Calculated properties

Task: estimate the DFT-r2SCAN result for tetragonal Ti$_2$CN (I4$_1$/amd, no. 141).
Answer: ab-plane electron-phonon resistivity at 300 K 12.82 μΩ cm, phonon-limited resistivity along the c axis at 300 K 21.42 μΩ cm, λ 0.419 and 300 K electron mean free path 7.247 nm

Q: What does DFT-PBEsol give for Sr2AuBiO6 (C2/m) (+1.6% biaxial strain in the (010) plane, other dimensions held)?
A: The lowest zone-center optical phonon frequency (negative if imaginary) is 65.39 cm-1, the mean electronic dielectric constant ε$_∞$ is 5.550 and the n$_{avg}$ (long-wavelength limit, mean over directions) is 2.356.